First-principles data

Zr2CN in P4/mmm / PET-OMat-S (machine-learned potential) / average volume per atom: 12.6 A^3/atom
ordered Si0.5Ge1.5N2O in P1 / WC (remark: doubtful: it includes the strain energy of another functional's geometry) / ΔE_mix vs. Cmc21 Ge2N2O and Cmc21 Si2N2O: 1.346 meV atom⁻¹